Crystal	System	Method	Remark	Result
clean Si(001)-2×1, with its top layer of Ge	reaction In (adatom) + Ge (top layer) → In (top layer) + Ge (adatom) (an adatom's exchange into the top layer), 2.36 nm² cell	rev-vdW-DF2//r2SCAN+rVV10	not checked against measurements; its electronic state is in doubt	reaction barrier 1.39 eV; barrier for the reverse reaction 0.35 eV
a-InGaZnO₄ with an OH site density of 6.9 sites/nm²	reaction BuSH → SBu* + H* (by S-H scission; BuSH = butanethiol), lateral cell area: 1.16 nm²	rev-vdW-DF2//r2SCAN+rVV10	r2SCAN+rVV10 missed its lab check on barriers; a lower path may exist; one patch of a glass that a learned potential made; the slab has a lower form	activation barrier from the adsorbed state 0.47 eV; apparent activation energy relative to the separated reactants -0.37 eV
clean Si(001)-2×1 with −1.5% in-plane biaxial strain	reaction In (second layer) + Si (top layer) → In (top layer) + Si (second layer) (direct exchange between the top two layers; the two bonded atoms swap places directly, with no adatom or vacancy to help), 2.29 nm² slab cell	rev-vdW-DF2//r2SCAN+rVV10	not checked against measurements; the surface rearranged as it relaxed	reaction barrier 0.61 eV
GaN(0001) surface terminated by OH on three quarters of the top Ga and by H₂O on the remaining quarter	reaction OH* + aniline → NHPh* + H2O, lateral cell area: 1.05 nm²	rev-vdW-DF2//r2SCAN+rVV10	r2SCAN+rVV10 missed its lab check on barriers; other bonds change too; the polar slab has an unscreened field; the slab has a lower form	activation barrier from the adsorbed state 1.19 eV; apparent activation energy relative to the separated reactants 0.52 eV